Simulation summary

Formula	Symmetry	System	Method	Remark	Formation energy from the elements [eV per atom]
YAgSn	P63mc	-	AM05	doubtful: it includes the strain energy of another functional's geometry	-0.6
monoclinic ordered Cd0.75Zn0.25S0.5Te0.25Se0.25	Pm	superlattice with 1/1 periodicity	WC	-	-0.5
hexagonal LiCdB2	P-6m2	superlattice with 1/1 periodicity	PBE	doubtful: it includes the strain energy of another functional's geometry	0.2
Pb2Sn2S2TeSe	Pmm2	1 + 1 superlattice	MACE-MPA-0 (machine-learned potential)	-	-0.4
orthorhombic ordered Zr0.5Hf0.5O2	Cmmm	-	PBEsol	doubtful: it includes the strain energy of another functional's geometry	-3.5
trigonal PdPtBiSn	P3m1	superlattice with 3/3 periodicity	PET-OMAD-S (machine-learned potential)	-	-0.4
rhombohedral Bi2ScAlO6	R3m	superlattice with 1/1 periodicity	r2SCAN	doubtful: it includes the strain energy of another functional's geometry	-2.4
monoclinic Mg3SbAs	P2/c	superlattice with 2/2 periodicity	PBEsol	-	-0.5
tetragonal Li4Ag2BiSb	P-4m2	superlattice with 1/1 periodicity	PET-OMAD-S (machine-learned potential)	-	-0.4
Ni2AgCuSn4	P2/m	-	PET-OMat-S (machine-learned potential)	-	-0.1
monoclinic ordered Mg0.5Zn0.5SnO3	Pm	superlattice with 1/1 periodicity	PBE	doubtful: it includes the strain energy of another functional's geometry	-1.6
MnCoAs	F-43m	-	PBE	-	-0.2
SnSTe	-	2D slab	optB86b-vdW	-	-0.2
rhombohedral ordered MgS0.5Se0.5	R3m	-	SevenNet-0 (machine-learned potential)	-	-1.3
Bi2Se2Te	-	2D slab	vdW-DF-cx	-	-0.3
trigonal ordered Cd0.5Zn0.5Se0.5Te0.25S0.25	P3m1	superlattice with 1/1 periodicity	MACE-MPA-0+D3(BJ) (machine-learned potential)	-	-0.6